Calculated properties

When In diffusion in bulk hcp Ru is calculated with RPBE (remark: the same calculation in r2SCAN missed its lab check), the energy of the substitutional In above the most stable state of In there is 0.00 eV and the energy of the pair of substitutional In and a vacancy on Ru sites above the most stable state of In there is 2.14 eV.